{"compound": "YLuCu2Si2", "space_group": "P-6m2", "method": "r2SCAN meta-GGA", "remark": "doubtful: it includes the strain energy of another functional's geometry", "ΔE_f [eV/atom]": -0.7}
{"compound": "C7H8O2Se", "space_group": "P-1", "method": "rVV10", "ΔE_f [eV/atom]": -0.2}